amorphous SiO2 surface with an OH density of 4.1 nm⁻², reaction O-H* + SiMe2(nOct)(NMe2) → O-SiMe2(nOct)* + HNMe2 (SiMe2(nOct)(NMe2) = (dimethylamino)dimethyl(octyl)silane), surface cell area 2.90 nm², p = 10 Pa by transition-state theory on HSE06-D3(BJ)//r²SCAN+rVV10 (remark: r2SCAN+rVV10 missed its lab check on sticking probabilities; a lower path may exist; crowded by its periodic images; no saddle was found; one patch of a glass that a learned potential made; the slab has a lower form) → log10(net TOF / s⁻¹) at 150 °C, without competing reactions 1.6, log10(net TOF / s⁻¹) at 250 °C, without competing reactions 1.4, log10(net TOF / s⁻¹) at 350 °C, without competing reactions 0.6, log10(net TOF / s⁻¹) at 450 °C, without competing reactions 0.1